Calculated properties

| formula | symmetry | case | functional | average volume per atom [Å³ per atom] |
|---|---|---|---|---|
| HfTi2AlN | Cmcm | - | DFT-HSE06 | 14.6 |
| Cu1 Pt1 Sc3 | P2/c | 2/2 SL | r2SCAN+SOC | 20.0 |